Compound  Space group  System  Theory  Remark  top zone-centre optical mode [cm^-1]
MgZnBr4  P2/m  on the lattice of MgZnCl4  PBE+D3(BJ)  without LO-TO splitting  326
LiAgCl₂  Pmn2₁, No. 31  -  PBEsol  without LO-TO splitting  345